Computed values

Calculations on hexagonal CdS (+3% biaxial strain in the (0001) plane, other dimensions held) with DFT (PBE) yield an E_strain of 17.09 meV per atom and a mean in-plane stress σ∥ (positive = tensile) of 3.256 GPa.
With DFT (PBEsol), we obtain for ordered PbZr₀.₅Ti₀.₅O₃ [Pmm2] (-0.8% biaxial strain in the (001) plane) an E_strain of 0.995 meV per atom and a mean in-plane stress σ∥ (positive = tensile) of -1.379 GPa.